[DFT (r2SCAN)] ZrPd4Sn (Cmmm): number of 5p electrons per tin atom in filled states = 2.8, occupied Sn 5p band centre relative to EF = -3.68 eV
[DFT (r2SCAN)] InGa2Sn2 (I4/mmm): number of 4p electrons per gallium atom in filled states = 2.1, occupied Ga 4p band centre relative to EF = -3.64 eV, number of 5s electrons per tin atom in filled states = 1.4, occupied Sn 5s band centre relative to EF = -6.87 eV, number of 5p electrons per tin atom in filled states = 2.3, occupied Sn 5p band centre relative to EF = -3.38 eV